| compound | space group | case | method | remark | result | experiment |
|---|---|---|---|---|---|---|
| MnFeAl2 | I-4m2 | neutral Al vacancy (site 1 of 2), 36-atom cell | r²SCAN | - | density of states N(E) averaged over approximately EF ± 0.4 eV 0.454 states/eV per atom; spin polarization around the Fermi energy -52.32 %; net magnetic moment of the simulation cell (spin only) 50.09 μB; largest local magnetic moment (spin contribution) 3.475 μB | - |
| Sc7Ga3N2 | Cmmm | neutral Ga interstitial, 24-atom cell, from the pure elements | r²SCAN | - | formation enthalpy 1.09 eV | - |
| CoMoAs₂ | P6₃/mmc, #194 | (101̄0) facet, 14.8 Å thick film | HSE | - | workfunction 4.91 eV | - |
| D019 WIr₃ | - | Lu incorporated on the W sublattice (Lu_W), 1 in every 6 substituted | PET-OMAD-S (machine-learned potential) | - | substitution energy E_sub -0.52 eV | - |
| cabriite (Pd₂CuSn) | - | Au incorporated on the Pd sublattice (Au_Pd) (site 3 of 5), doped with 6.25% gold | r2SCAN+SOC | - | density of states N(E) averaged over approximately EF ± 0.4 eV 0.449 states/eV per atom | - |
| Fe₄Zn₃ | I4/mmm, #139 | (101) facet, 8.6 Å thick film | GGA-PBEsol | - | surface energy σ 2.15 J/m² | - |
| CaZn₃Ge₂ | C2/m, #12 | - | GGA-PBEsol | - | mean atomic volume 18.2 A^3/atom | - |
| Al₂SSe₂ | Imm2, #44 | neutral Se monovacancy (V_Se), 45-atom supercell, referenced to the pure elements | MS-B86bl | doubtful: it includes the strain energy of another functional's geometry | formation enthalpy 3.49 eV | - |
| SrPdP | P213 | (001) surface, 9.5 Å film | r²SCAN | - | mean nearest-neighbour (NN) spacing 2.546 Å; film thickness t from the outermost nuclear positions 8.604 Å; min. internuclear distance 2.258 Å | - |
| wurtzite zinc sulphide | - | - | r²SCAN | - | theoretical widest gap in the density of states around EF 2.777 eV; theoretical energy separation between the highest filled and lowest empty states 2.777 eV | band gap = 3.91 eV (2H, 2 K, gap at Gamma) |
| SnGeSSe | Pmmn | (100) surface, 4.0 Å film | LDA | - | EA 3.88 eV | - |
| filled skutterudite YFe₄P₁₂ | - | - | LDA | doubtful: it includes the strain energy of another functional's geometry | heat of formation -0.78 eV per atom | - |
| La₃IrAu | Cmcm, #63 | neutral Ir monovacancy (V_Ir), 30-atom supercell, referenced to the pure elements | r2SCAN+SOC | doubtful: it includes the strain energy of another functional's geometry | formation enthalpy 2.29 eV | - |
| Nb₂CoSi₂ | C2/m, #12 | Al incorporated on the Co sublattice (Al_Co), 1 in every 6 substituted | r²SCAN | - | substitution energy E_sub 1.18 eV | - |
| Pt₇Cu | Fm3̄m, #225 | Al incorporated on the Pt sublattice (Al_Pt) (next to 12 Pt), 1 in every 28 substituted | GGA-PBEsol | - | lattice parameter a 7.753 Å; average of the 12 shortest interatomic distances from the doping site 2.709 Å; lattice volume change on a per-atom basis -0.350 % | - |
| CaPtSi | Pnma, #62 | (010) facet, 8.7 Å thick film | GGA-PBEsol | - | density of states N(E) averaged over approximately EF ± 0.2 eV 0.464 states/eV per atom | - |
| MoGa3 | P42/mnm | neutral Ga vacancy (3-fold site), 32-atom cell, Ga-rich | r2SCAN+rVV10 | - | formation enthalpy 2.57 eV | - |
| wurtzite-derived Mg₂SbN₃ | - | (110) facet, 10.2 Å thick film | GGA-PBEsol | - | EA 4.35 eV | - |
| ScHfZn₂ | P4/mmm, #123 | - | SevenNet-l3i5 (machine-learned potential) | - | wavenumber of the lowest-lying optical phonon at the Brillouin zone centre (negative if imaginary) 106.2 cm-1 | - |
| alpha-NiMoO4 | C2/m | Ti substituting for Mo (site 1 of 2), 1 in 4 | GGA-PBEsol | - | substitution energy E_sub -0.86 eV | - |
| Nb₅As₄ | I4/m, #87 | W incorporated on the Nb sublattice (W_Nb) (12-fold site), 1 in every 15 substituted | r²SCAN | - | lattice parameter a 9.864 Å; length of lattice vector c 3.466 Å; average of the 12 shortest interatomic distances from the doping site 2.849 Å; lattice volume change on a per-atom basis -0.626 % | - |
| nickel trifluoride | R3̄, #148 | (112̄0) facet, 4.8 Å thick film | vdW-DF | - | largest local magnetic moment (spin contribution) 0.819 μB | - |
| fluorite-type dysprosium dihydride | - | - | optB86b-vdW+U+SOC | - | density of states N(E) averaged over approximately EF ± 0.2 eV 0.233 states/eV per atom; largest local magnetic moment (spin contribution) 4.903 μB; maximum on-site orbital magnetic moment (absolute value) 2.983 μB | - |
| ordered NbMoS₃.₅Se₀.₅ | Pm, #6 | neutral S monovacancy (V_S) (site 1 of 7), 24-atom supercell | rVV10 | - | density of states N(E) averaged over approximately EF ± 0.4 eV 0.563 states/eV per atom | - |
| Ag₈Ga₂Sb | C2/m, #12 | - | r²SCAN | - | heat of formation 0.04 eV per atom | - |
| V₆AlFeN₂ | Amm2, #38 | - | GGA-PBEsol | - | D_calc 6.159 g/cm³; mean nearest-neighbour (NN) spacing 2.078 Å; lattice parameter a 7.824 Å; length of lattice vector b 2.833 Å; length of lattice vector c 10.13 Å; average distance from Fe to its 8 nearest neighbors 2.459 Å | - |
| MoCr₄ | I4/m, #87 | (100) facet, 6.5 Å thick film | r2SCAN+rVV10 | - | surface energy σ 3.82 J/m² | - |
| Ga2AlPAs2 | Imm2 | (010) surface, 5.9 Å film | HSE06@PBE | - | theoretical lowest direct band-gap energy E_dir 1.329 eV | - |
| ReOCl₄ | I4, #79 | neutral Cl monovacancy (V_Cl), 30-atom supercell, referenced to the pure elements | optB86b-vdW | doubtful: it includes the strain energy of another functional's geometry | formation enthalpy 1.97 eV | - |
| BiAlO₃ | P4mm, #99 | Ge incorporated on the Bi sublattice (Ge_Bi), 1 in every 8 substituted | PET-OMat-S (machine-learned potential) | - | substitution energy E_sub 0.90 eV | - |
| La₂PtN₂ | I4/mmm, #139 | (110) facet, 10.5 Å thick film | r2SCAN+rVV10+SOC | - | surface energy σ 1.06 J/m² | - |
| HfTi₂GeO₈ | Pm, #6 | neutral H in an interstitial position (Hᵢ), 24-atom supercell | DD-RSH-CAM | doubtful: a hybrid seldom loses a moment, so this one has probably kept a false state from its start | theoretical widest gap in the density of states around EF 5.057 eV; theoretical energy separation between the highest filled and lowest empty states 0.000 eV; net magnetic moment of the simulation cell (spin only) 0.000 μB; largest local magnetic moment (spin contribution) 0.345 μB | - |